Computed values

Crystal	Space group	Case	Theory	Density of electronic states g(E) within roughly 0.4 eV on either side of the Fermi level [states/eV per atom]
Sn2WTi7C4P2	Cm	near configuration	HSE	0.300
AgBaO2	P4/mmm	substitutional Ca impurity at the Ba site, x_Ca = 25%	HSE	0.128